Calculated properties

Q: What does PBEsol give for Sc4C2As in Cmcm, No. 63?
A: The bulk modulus is 122 GPa.

Task: estimate the PBEsol result for Sr2Cu2ZnO2S2 in I4/mmm.
Answer: bulk modulus 90 GPa

Task: estimate the r2SCAN result for Mn3WO6 in R-3, No. 148.
Answer: bulk modulus 137 GPa

Q: What does r2SCAN+rVV10 give for LaTb2Se4 in Cmcm?
A: The bulk modulus is 69 GPa.

Task: estimate the r2SCAN result for V3CP in Cmcm, No. 63.
Answer: bulk modulus 238 GPa

Task: estimate the r2SCAN result for CaBiSe2Br in C2/m, No. 12.
Answer: bulk modulus 26 GPa

Q: What does r2SCAN give for MgSc2S3 in I4/mmm, No. 139?
A: The bulk modulus is 95 GPa.

Task: estimate the r2SCAN result for KNaTe in Pnma.
Answer: bulk modulus 19 GPa